First-principles data

Formula, Symmetry, Functional, Calculated E_g [eV]
tetragonal CsS2Sc, I-42d, HSE06 hybrid DFT, 3.95